- amorphous In-Ga-Zn oxide (In:Ga:Zn = 3:1:1), Ga atom (neighbours O at 1.86, 1.87, 1.94 and 1.96 Å; H at 1.67 Å; nearest metal Ga at 3.07 Å; 1.67 Å from the defect) at interstitial H (charge -1; as H on metal; nearest metals Ga at 1.7 Å, In at 1.8 Å, Zn at 2.7 Å, In at 3.2 Å and In at 3.3 Å): LAK ΔSCF on r2SCAN geometries (remark: not checked against measurements; a learned potential made the glass; usually not the lowest form at this charge; without the cell's charged background, about 0.2 eV higher per unit of positive charge) Ga 2p binding energy relative to the average for gallium in the defect-free film -0.36 eV
- amorphous InGaZnO4, Ga atom (neighbours O at 1.79, 1.85 and 1.86 Å; H at 1.61 Å; nearest metal Zn at 2.97 Å; 1.61 Å from the defect) at an O vacancy holding one H (charge +1; as H on metal; the missing O was bonded to 2 Ga and 1 Zn; nearest metals Ga at 1.8 Å, Zn at 2.0 Å, Ga at 2.8 Å, In at 2.9 Å and In at 3.4 Å): r2SCAN ΔSCF (remark: not checked against measurements; a learned potential made the glass; includes a lasting rearrangement of the glass; without the cell's charged background, about 0.2 eV higher per unit of positive charge) Ga 2p binding energy relative to the average for gallium in the defect-free film -0.10 eV
- amorphous-phase Ga<sub>2</sub>O<sub>3</sub>, nearest metal to an H on metal at an O vacancy holding one H (charge -1; with two electrons trapped on metals): r2SCAN ΔSCF (remark: not checked against measurements; a learned potential made the glass; without the cell's charged background, about 0.2 eV higher per unit of positive charge; some sites include a lasting rearrangement of the glass; most sites are probably less stable than at charge +1) Ga 2p binding energy minus its mean value in the defect-free film (averaged over 10 Ga sites) -0.08 eV, lower end of the range of Ga 2p binding-energy shifts ΔE<sub>b</sub> at 10 Ga sites (zero at the Ga mean of the film without defects) -0.51 eV, highest gallium 2p binding-energy shift among the 10 sites occupied by gallium, with that element's mean in the defect-free film taken as zero 0.39 eV, chemical shift of the Ga 2p binding energy with respect to its average in the defect-free film, averaged over the 3 Ga atoms bound to 3 O and 1 H -0.08 eV, chemical shift of the Ga 2p binding energy with respect to its average in the defect-free film, averaged over the 7 Ga atoms bound to 4 O and 1 H -0.07 eV
- amorphous In-Ga-Zn-O (In:Ga:Zn = 2:1:3), Ga atom (neighbours O at 1.82, 1.85 and 1.87 Å; H at 1.59 Å; nearest metal Zn at 3.03 Å; 1.59 Å from the defect) at an O vacancy holding one H (charge -1; as H on metal; the missing O was bonded to 1 In, 1 Ga and 2 Zn; nearest metals In at 1.9 Å, Ga at 1.9 Å, Zn at 2.4 Å, Zn at 2.4 Å and Zn at 3.4 Å): HSE06 ΔSCF on r2SCAN geometries (remark: not checked against measurements; a learned potential made the glass; it may ionize in a larger cell; metals trap two of the electrons, and in HSE06 such forms are almost never as stable as charge +1; without the cell's charged background, about 0.2 eV higher per unit of positive charge) Ga 2p binding energy relative to the average for gallium in the defect-free film 0.12 eV
- amorphous In-Ga-Zn-O (In:Ga:Zn = 2:1:1), Ga atom (with a share of the trapped electrons; neighbours O at 1.89, 1.93, 2.01 and 2.31 Å; nearest metal Zn at 2.73 Å; 1.78 Å from the defect) at an O vacancy (charge 0; the missing O was bonded to 1 In, 1 Ga and 2 Zn; nearest metals In at 1.5 Å, Ga at 1.8 Å, Zn at 1.8 Å, Zn at 2.8 Å and Ga at 3.7 Å): LAK ΔSCF on r2SCAN geometries (remark: not checked against measurements; a learned potential made the glass) Ga 2p binding energy relative to the average for gallium in the defect-free film -0.05 eV